Computed values

r²SCAN predicts that MnRhSi (manganese rhodium silicide) [Pnma] has a N_3d(EF) of Mn in states/(eV·Mn atom) of 0.28, a N_4d(EF) of Rh in states/(eV·Rh atom) of 0.21 and a N_3p(EF) of Si in states/(eV·Si atom) of 0.20. r²SCAN predicts that Cu4ZnSi (copper zinc silicide) [Cmcm] has a N_3d(EF) of Cu in states/(eV·Cu atom) of 0.10, a N_3d(EF) of Zn in states/(eV·Zn atom) of 0.008 and a N_3p(EF) of Si in states/(eV·Si atom) of 0.56. r²SCAN predicts that YNb2Ru2 [I4/mmm] has a N_4d(EF) of Y in states/(eV·Y atom) of 0.55, a N_4d(EF) of Nb in states/(eV·Nb atom) of 0.61 and a N_4d(EF) of Ru in states/(eV·Ru atom) of 0.41. r²SCAN gives LiPa2Pt3 intermetallic [C2/m] a N_6d(EF) of Pa in states/(eV·Pa atom) of 0.61, a N_5f(EF) of Pa in states/(eV·Pa atom) of 1.62 and a N_5d(EF) of Pt in states/(eV·Pt atom) of 0.089.